Simulation summary

When the reaction AlHMe2 → AlC2H6* + H* (AlHMe2 = hydridodimethylaluminium) on non-crystalline SiO2 with 4.1 surface OH groups per square nanometer (1.45 nm² surface unit cell, gas-phase pressure of 10 Pa) is calculated with transition-state theory on optB88-vdW//r²SCAN+rVV10 (remark: r2SCAN+rVV10 missed its lab check on sticking probabilities; one patch of a glass that a learned potential made; the slab has a lower form; with estimated vibrations), the decadic logarithm of the rate coefficient in s⁻¹ for reaction out of the adsorbed state at 250 °C is 2.2.

We ran transition-state theory on HSE06-D3(BJ)//r²SCAN+rVV10 on the reaction Ru(tmm)(CO)3 → Ru(tmm)(CO)2* + CO (Ru(tmm)(CO)3 = tricarbonyl(trimethylenemethane)ruthenium) at a full inhibitor layer of butanethiol (bound by BuSH + F* → C4H9S* + HF; 4.2 per nm²) on non-crystalline HfO2 with an areal fluorine density of 6.7 atoms nm⁻² (1.19 nm² surface unit cell, gas-phase pressure of 10 Pa) (remark: not checked against measurements; a higher saddle may lie on the way; a surface atom is drawn up, over an unknown barrier; an unconfirmed saddle; one patch of a glass that a learned potential made; the slab has a lower form; with estimated vibrations) and found that its decadic logarithm of the rate coefficient in s⁻¹ for reaction out of the adsorbed state at 250 °C is -17.4.

We ran transition-state theory on rev-vdW-DF2//r²SCAN+rVV10 on the reaction Ru(tmm)(CO)3 → Ru(CO)3* + tmm* (Ru(tmm)(CO)3 = tricarbonyl(trimethylenemethane)ruthenium) at a full inhibitor layer of p-toluidine (bound by toluidine → C7H8N* + ½ H2; 4.0 per nm²), less one molecule per cell, on bare copper(111) (1.48 nm² surface unit cell, gas-phase pressure of 10 Pa) (remark: not checked against measurements; from a constrained structure, not a true saddle; the inhibitors move aside, over an unknown barrier; the top may be a constrained point on the way into the layer; with estimated vibrations) and found that its decadic logarithm of the rate coefficient in s⁻¹ for reaction out of the adsorbed state at 250 °C is 4.0.

When the reaction MoCp2H2 → MoH(C5H5)2* + H* (MoCp2H2 = bis(cyclopentadienyl)dihydridomolybdenum) at a full inhibitor layer of bis(dimethylamino)dimethylsilane (bound by SiMe2(NMe2)2 → SiC4H12N* + C2H6N*; 1.3 per nm²) on bare tungsten(110) (1.48 nm² surface unit cell, gas-phase pressure of 10 Pa) is calculated with transition-state theory on optB88-vdW//r²SCAN+rVV10 (remark: not checked against measurements; from a constrained structure, not a true saddle; the inhibitors move aside, over an unknown barrier; the top may be a constrained point on the way into the layer; with estimated vibrations), the decadic logarithm of the rate coefficient in s⁻¹ for reaction out of the adsorbed state at 250 °C is -9.2.

When the reaction HfCp(NMe2)3 → Hf(C5H5)(NMe2)2* + NMe2* (HfCp(NMe2)3 = (cyclopentadienyl)tris(dimethylamido)hafnium) at a full inhibitor layer of octylphosphonic acid (bound by OctPO3H2 → PC8H18O3* + ½ H2; 5.7 per nm²), less one molecule per cell, on bare ruthenium(0001) (1.57 nm² surface unit cell, gas-phase pressure of 10 Pa) is calculated with transition-state theory on optB88-vdW//r²SCAN+rVV10 (remark: not checked against measurements; a surface atom is drawn up, over an unknown barrier; from a constrained structure, not a true saddle; the reference layer relaxed to a lower form; with estimated vibrations), the decadic logarithm of the rate coefficient in s⁻¹ for reaction out of the adsorbed state at 250 °C is -66.1.